Calculated properties

Task: estimate the r²SCAN result for a (0001)-oriented surface of In₇Mg₂ [P3̄1m].
Answer: surface energy σ 0.48 J/m2

Q: What does r²SCAN give for a (100)-oriented surface of spinel Rh₂CdO₄ (alternative termination) (remark: may be polar)?
A: The surface energy σ is 1.72 J/m2.

Q: What does r²SCAN+rVV10 give for a (100)-oriented surface of GdLa₃O [Pm3̄m]?
A: The surface energy σ is 0.97 J/m2.

Task: estimate the r²SCAN result for a (210)-oriented surface of pyrite-type SnN₂.
Answer: surface energy σ 1.80 J/m2

Q: What does r²SCAN+U give for a (21̄1̄3)-oriented surface of Ni₃SeO₆ [R3]?
A: The surface energy σ is 1.14 J/m2.

Task: estimate the r²SCAN+rVV10 result for a (100)-oriented surface of HfSc₃O [P4/mmm].
Answer: surface energy σ 1.44 J/m2

Task: estimate the r²SCAN result for a (101)-oriented surface of Pt₂LaSi₂ [P4/nmm].
Answer: surface energy σ 1.40 J/m2

Task: estimate the r²SCAN result for a (111)-oriented surface of VCu₃S₄ [P4̄3m] (remark: may be polar).
Answer: surface energy σ 0.68 J/m2

Task: estimate the r²SCAN result for a (112̄3)-oriented surface of CrMg₂Lu₃S₈ [R3̄m] (remark: may be polar).
Answer: surface energy σ 0.84 J/m2

Q: What does r²SCAN give for a (211)-oriented surface of Nb₄SrK₃O₁₂ [Im3̄m]?
A: The surface energy σ is 1.08 J/m2.

Task: estimate the r²SCAN result for a (101̄3)-oriented surface of Sn₆Mn₆Er [P6/mmm] (remark: perhaps lowered by a distortion).
Answer: surface energy σ 1.03 J/m2

Task: estimate the r²SCAN result for a (100)-oriented surface of CoMn₈ [I4/mmm].
Answer: surface energy σ 1.56 J/m2